Simulation summary

| formula | symmetry | case | theory | remark | result |
|---|---|---|---|---|---|
| Sr2TeI2 | R-3m, No. 166 | - | BEEF-vdW | - | harmonic mean of the directional hole effective masses 0.783 m0; arithmetic mean of the Voigt and Reuss shear moduli 6.72 GPa; polycrystalline Young's modulus (Hill) 17.14 GPa; single-crystal elastic constant C11 31.36 GPa; single-crystal elastic constant C12 8.28 GPa |
| LaSiNbO6 | P-31c, No. 163 | - | PBEsol | doubtful | harmonic mean of the directional hole effective masses 1.212 m0 |
| Cd6S2SeTe3 | Cm | -1% biaxial strain in the (001) plane | MS2 | - | harmonic mean of the directional hole effective masses 0.218 m0; total energy per atom referenced to zero strain 1.399 meV per atom; mean biaxial stress (tension positive) -0.558 GPa |
| C26H10N4Se4 | P-1, No. 2 | - | HSE06+D3(BJ) | doubtful | harmonic mean of the directional hole effective masses 1.903 m0 |